First-principles data

formula; case; functional; remark; result
aqueous cleavage of the Si-O bond of Si(CH3)2-O in the ring Si(CH3)2O(SiH2O)3 (a cluster model of a low-k organosilicate) by acid hydrolysis with H3O⁺; 3 additional explicit water molecules, 1 M etchant, associative mechanism; LC-ωPBE-D3(BJ)/SMD//B3LYP-D4; "this method missed its lab check; probably too high, as the hydronium must stay beside the bond"; "Gibbs free energy of the reactant complex relative to the separated reactants at 25 °C 35.8 kJ mol⁻¹; G(TS1) − ΣG(isolated reactants) at 25 °C (Si–O bond formation and 2 H transfers) 101.7 kJ mol⁻¹; ΔG of the product complex vs. separated reactants (25 °C) 52.9 kJ mol⁻¹"
aqueous Si-O scission with HF₂⁻ as the etching species (Si(OH)₂F-OSi(OH)₃ cluster for SiO₂); 3 additional explicit water molecules, 1 M etchant, associative mechanism; ωB97M-V/SMD//B3LYP-D4; this method missed its lab check; Gibbs free energy of the reactant complex relative to the separated reactants at 25 °C -8.6 kJ mol⁻¹
Ge–O bond cleavage in Ge(OH)₃-OGe(OH)₃ (a cluster model of GeO₂) by HF in aqueous solution; without additional explicit water molecules, etchant 1 mol L⁻¹, associative route; LC-ωPBE-D3(BJ)/SMD//B3LYP-D4; this method missed its lab check; "Gibbs free energy of the reactant complex relative to the separated reactants at 25 °C 0.8 kJ mol⁻¹; relative Gibbs energy of TS1 (Ge-F bond forming and H transfer, 25 °C, separated reactants taken as zero) 56.4 kJ mol⁻¹; relative Gibbs energy of the intermediate adduct (25 °C, separated reactants taken as zero) -6.2 kJ mol⁻¹; G_rel of transition state 2 (H transfer and Ge–O bond rupture, 25 °C, zero at the isolated reactants) 64.6 kJ mol⁻¹; ΔG of the product complex vs. separated reactants (25 °C) -0.7 kJ mol⁻¹"
the aqueous oxidation of the Si-Ge bond of Si(GeH3)(SiH3)(OH)-GeH3 (a cluster model of SiGe) by HO2⁻; 3 further explicit waters, etchant at 1 mol/L, multistep oxidation; LC-ωPBE-D3(BJ)/SMD//B3LYP-D4; this method missed its lab check; "Gibbs free energy of the reactant complex relative to the separated reactants at 25 °C -13.7 kJ mol⁻¹; G_rel of the 1st TS (forming Si–O bond, 25 °C, zero at separated reactants) 25.6 kJ mol⁻¹; relative Gibbs energy of the intermediate adduct (25 °C, separated reactants taken as zero) 13.6 kJ mol⁻¹; relative Gibbs energy of TS2 at 25 °C (forming Ge–O, breaking Si–Ge and O–O, transferring H, separated reactants = 0) 43.6 kJ mol⁻¹; ΔG of the product complex vs. separated reactants (25 °C) -440.5 kJ mol⁻¹"
the aqueous cleavage of the Si-Si bond of SiH(SiH3)2-SiH3 (a cluster model of silicon) by OH⁻; 2 further explicit waters, etchant at 1 mol/L, associative path; ωB97M-V/SMD//B3LYP-D4; this method missed its lab check; "Gibbs free energy of the reactant complex relative to the separated reactants at 25 °C 30.5 kJ mol⁻¹; G_rel of the 1st TS (forming Si–O bond, 25 °C, zero at separated reactants) 37.9 kJ mol⁻¹; G(first intermediate, adduct) − G(separated reactants) at 25 °C 20.1 kJ mol⁻¹; ΔG(TS2, Si–Si cleavage) vs. separated reactants at 25 °C 47.7 kJ mol⁻¹; ΔG(separated reactants → Int2) at 25 °C, with the bond cleaved and a new substituent on the central atom 33.9 kJ mol⁻¹; relative Gibbs energy of the third transition state (hydrogen transfer, 25 °C, separated reactants = 0) 36.5 kJ mol⁻¹"
the aqueous cleavage of the Ge-Si bond of GeH2F-SiH3 (a cluster model of SiGe) by OH⁻; 3 further explicit waters, etchant at 1 mol/L, associative path; r2SCAN-D4/SMD//B3LYP-D4; this method missed its lab check; "Gibbs free energy of the reactant complex relative to the separated reactants at 25 °C 28.3 kJ mol⁻¹; G(first intermediate, adduct) − G(separated reactants) at 25 °C -8.6 kJ mol⁻¹; ΔG(separated reactants → Int2) at 25 °C, with the bond cleaved and a new substituent on the central atom 73.8 kJ mol⁻¹; G_rel of intermediate 3 (bond cleaved, new substituent on the central atom, 25 °C, zero at isolated reactants) 77.9 kJ mol⁻¹; free energy of the H-transfer transition state TS4 relative to the isolated reactants at 25 °C 74.1 kJ mol⁻¹; ΔG of the product complex vs. separated reactants (25 °C) -24.1 kJ mol⁻¹"
the aqueous oxidation of the Si-Si bond of Si(OH)-Si at a corner of a ten-atom cage cut from silicon and capped with H, as on a (111) face (a cluster model of silicon) by H2O2 with NH3; 3 further explicit waters, etchant at 1 mol/L, its parts already together, multistep oxidation; ωB97M-V/C-PCM//B3LYP-D4; this method missed its lab check; "Gibbs free energy of the reactant complex relative to the separated reactants at 25 °C 18.9 kJ mol⁻¹; G_rel of the 1st TS (forming Si–O bond, 25 °C, zero at separated reactants) 51.2 kJ mol⁻¹; G(first intermediate, adduct) − G(separated reactants) at 25 °C 36.6 kJ mol⁻¹; ΔG(separated reactants → Int2) at 25 °C, with the bond cleaved and a new substituent on the central atom 62.4 kJ mol⁻¹; ΔG of the product complex vs. separated reactants (25 °C) -479.5 kJ mol⁻¹"
hydrolytic cleavage of the silicon–germanium bond of the SiGe model compound Si(GeH₃)₂(OH)-GeH₃ by H₃O⁺ in aqueous acid; adduct-free direct pathway, 1 M etchant, 3 added explicit waters; r2SCAN-D4/SMD//B3LYP-D4; "this method missed its lab check; probably too high, as the hydronium must stay beside the bond"; "Gibbs free energy of the reactant complex relative to the separated reactants at 25 °C 27.4 kJ mol⁻¹; Gibbs free energy ΔG of transition state 1 (where Si–O forms, Si–Ge breaks and H is transferred) relative to the reactants at infinite separation at 25 °C 137.9 kJ mol⁻¹; intermediate free energy referenced to the free reactants (bond broken, entering group bonded to the centre, 25 °C) 112.7 kJ mol⁻¹; TS2 free energy vs. free reactants (3 H transfers, 25 °C) 111.3 kJ mol⁻¹; ΔG of the product complex vs. separated reactants (25 °C) -33.5 kJ mol⁻¹"